First-principles data

Task: estimate the DFT (PBEsol) result for Ce-doped tetragonal HfO$_{2}$ (P42/nmc) with 6.25% of the cation sites substituted (clamped to the polar phase's (001) plane at -3% biaxial strain, in its own lowest orientation, one quasi-random Hf30Ce2O64 cell) (remark: not checked against measurements).
Answer: mean optical permittivity 5.36

Task: estimate the DFT (PBEsol) result for Ce-doped tetragonal ZrO$_{2}$ (P42/nmc) with 6.25% of the cation sites substituted (clamped to the polar phase's (111) plane at +1% biaxial strain, in its own lowest orientation, one quasi-random Zr30Ce2O64 cell) (remark: not checked against measurements).
Answer: mean optical permittivity 5.72